Simulation summary

Formula, System, Method, Remark, Energy of the impurity at this site relative to the same kind of site 4.4 Å deep (negative means more stable here) [eV]
substitutional H at a top-layer Ni site of the Ni-terminated δ-Ni2Si(100) surface, "axes b < a < c, H sits at the side of the vacancy, whose formation is included", r2SCAN+rVV10 on rescaled rev-vdW-DF2 geometries, the same calculation in rev-vdW-DF2 missed its lab check on pure metals, -1.59